Calculated properties

With optPBE-vdW, we obtain for triclinic SnAg₂SrS₃Se (P1, no. 1) (+1.5% uniaxial strain along [010]) (remark: doubtful: the gap is so narrow that the bands may be crossed or inverted) a calculated band gap of 0.14 eV.